First-principles data

With DFT-r2SCAN, we obtain for BaIr3Ga2 (P6/mmm) a plasma frequency of 5.56 eV, a rms Fermi velocity of 6.66 ×10⁵ m/s, a resistivity times mean free path of 12.1 ×10⁻¹⁶ Ω m², a lowest plasma frequency of 3.94 eV, a highest plasma frequency of 7.86 eV and a resistivity times mean free path along best axis of 6.90 ×10⁻¹⁶ Ω m².
Calculations on MnRhAs2 (P-3m1) with DFT-r2SCAN yield a plasma frequency of 4.78 eV, a rms Fermi velocity of 6.55 ×10⁵ m/s, a resistivity times mean free path of 15.4 ×10⁻¹⁶ Ω m², a lowest plasma frequency of 4.39 eV, a highest plasma frequency of 4.96 eV and a resistivity times mean free path along best axis of 14.4 ×10⁻¹⁶ Ω m².
Calculations on Ca2Fe2O7 (Fd-3m) with r²SCAN+U yield a plasma frequency of 0.67 eV, a rms Fermi velocity of 1.29 ×10⁵ m/s, a resistivity times mean free path of 163 ×10⁻¹⁶ Ω m² and a spin polarisation of current of 100 %.
With DFT-r2SCAN, we obtain for CoRh3 (P63/mmc) a plasma frequency of 5.46 eV, a rms Fermi velocity of 4.48 ×10⁵ m/s, a resistivity times mean free path of 7.95 ×10⁻¹⁶ Ω m², a lowest plasma frequency of 4.87 eV, a highest plasma frequency of 5.73 eV and a resistivity times mean free path along best axis of 7.45 ×10⁻¹⁶ Ω m².
Calculations on DyPdTl (P-62m) with DFT-r2SCAN yield a plasma frequency of 3.57 eV, a rms Fermi velocity of 3.57 ×10⁵ m/s, a resistivity times mean free path of 17.8 ×10⁻¹⁶ Ω m², a lowest plasma frequency of 2.69 eV, a highest plasma frequency of 4.88 eV and a resistivity times mean free path along best axis of 9.55 ×10⁻¹⁶ Ω m².
With DFT-r2SCAN, we obtain for Sr5Ga2As (I4/mcm) a plasma frequency of 1.83 eV, a rms Fermi velocity of 3.22 ×10⁵ m/s, a resistivity times mean free path of 53.4 ×10⁻¹⁶ Ω m², a lowest plasma frequency of 1.39 eV, a highest plasma frequency of 2.02 eV and a resistivity times mean free path along best axis of 44.0 ×10⁻¹⁶ Ω m².
With DFT-r2SCAN, we obtain for Rh4CuAl5 (P4/mmm) a plasma frequency of 4.41 eV, a rms Fermi velocity of 6.81 ×10⁵ m/s, a resistivity times mean free path of 19.2 ×10⁻¹⁶ Ω m², a lowest plasma frequency of 4.32 eV, a highest plasma frequency of 4.58 eV and a resistivity times mean free path along best axis of 16.7 ×10⁻¹⁶ Ω m².
Calculations on Sr3CoMn2O9 (C2/m) with r²SCAN+U yield a plasma frequency of 1.72 eV, a rms Fermi velocity of 2.32 ×10⁵ m/s, a resistivity times mean free path of 41.0 ×10⁻¹⁶ Ω m², a lowest plasma frequency of 1.61 eV, a highest plasma frequency of 1.83 eV and a resistivity times mean free path along best axis of 38.2 ×10⁻¹⁶ Ω m².
With DFT-r2SCAN, we obtain for Hf4Fe3Ru (P4/mmm) a plasma frequency of 3.14 eV, a rms Fermi velocity of 5.28 ×10⁵ m/s, a resistivity times mean free path of 27.2 ×10⁻¹⁶ Ω m², a lowest plasma frequency of 2.27 eV, a highest plasma frequency of 3.50 eV and a resistivity times mean free path along best axis of 21.7 ×10⁻¹⁶ Ω m².
With DFT-r2SCAN, we obtain for MoPd12Zn3 (P4/mmm) a plasma frequency of 3.36 eV, a rms Fermi velocity of 2.98 ×10⁵ m/s, a resistivity times mean free path of 16.0 ×10⁻¹⁶ Ω m², a lowest plasma frequency of 1.94 eV, a highest plasma frequency of 3.88 eV and a resistivity times mean free path along best axis of 12.7 ×10⁻¹⁶ Ω m².
With DFT-r2SCAN, we obtain for Zr3S4 (Cmmm) a plasma frequency of 5.01 eV, a rms Fermi velocity of 6.24 ×10⁵ m/s, a resistivity times mean free path of 13.4 ×10⁻¹⁶ Ω m², a lowest plasma frequency of 4.54 eV, a highest plasma frequency of 5.75 eV and a resistivity times mean free path along best axis of 10.8 ×10⁻¹⁶ Ω m².
Calculations on CuAu2Zn (I4/mmm) with DFT-r2SCAN yield a plasma frequency of 9.32 eV, a rms Fermi velocity of 13.7 ×10⁵ m/s, a resistivity times mean free path of 7.81 ×10⁻¹⁶ Ω m², a lowest plasma frequency of 9.31 eV, a highest plasma frequency of 9.35 eV and a resistivity times mean free path along best axis of 7.73 ×10⁻¹⁶ Ω m².
With DFT-r2SCAN, we obtain for FeRu6Ga5 (Cmmm) a plasma frequency of 3.82 eV, a rms Fermi velocity of 3.05 ×10⁵ m/s, a resistivity times mean free path of 11.8 ×10⁻¹⁶ Ω m², a lowest plasma frequency of 3.31 eV, a highest plasma frequency of 4.38 eV and a resistivity times mean free path along best axis of 9.10 ×10⁻¹⁶ Ω m².
Calculations on Ca2Rh3PdSn4 (P-4m2) with DFT-r2SCAN yield a plasma frequency of 4.07 eV, a rms Fermi velocity of 4.49 ×10⁵ m/s, a resistivity times mean free path of 14.2 ×10⁻¹⁶ Ω m², a lowest plasma frequency of 3.11 eV, a highest plasma frequency of 4.47 eV and a resistivity times mean free path along best axis of 11.7 ×10⁻¹⁶ Ω m².
With DFT-r2SCAN, we obtain for WRu2Be (Fm-3m) a plasma frequency of 2.61 eV, a rms Fermi velocity of 5.81 ×10⁵ m/s and a resistivity times mean free path of 42.2 ×10⁻¹⁶ Ω m².
Calculations on TbCo9Si2 (I41/amd) with DFT-r2SCAN yield a plasma frequency of 2.42 eV, a rms Fermi velocity of 1.96 ×10⁵ m/s, a resistivity times mean free path of 22.1 ×10⁻¹⁶ Ω m², a lowest plasma frequency of 2.41 eV, a highest plasma frequency of 2.44 eV and a resistivity times mean free path along best axis of 21.8 ×10⁻¹⁶ Ω m².